{"formula": "CoSi₂", "sg": "Fm3̄m, No. 225", "case": "interstitial Ta atom (Taᵢ)", "xc": "LAK + defect scattering theory", "remark": "not checked against measurements", "residual resistivity in the dilute limit [μΩ cm per at.%]": 7.81}
{"formula": "TiSi₂", "sg": "Fddd, No. 70", "case": "Mg replacing Ti (Mg_Ti), a < b < c axis setting", "xc": "PBEsol + defect scattering theory", "remark": "not checked against measurements", "residual resistivity in the dilute limit (averaged over directions) [μΩ cm per at.%]": 31.0}